Crystal, System, Method, Br–H distance in the product (broken bond) [Å], Mayer bond order of the broken Br-H bond in the product, Interatomic distance R(Rh-Br) of the newly created bond in the product [Å], MBO of the newly formed Rh–Br bond in the product, Interatomic distance R(Rh-H) of the newly created bond in the product [Å], MBO of the newly formed Rh–H bond in the product
"gas-phase reaction of the precursor Rh(C₂H₄)₂(acac) with the co-reactant HBr, giving RhH(C₂H₄)₂(acac)Br by oxidative addition", acac: acetylacetonate, ωB97X-D3(BJ), 2.73, 0.00, 2.44, 0.91, 1.50, 0.86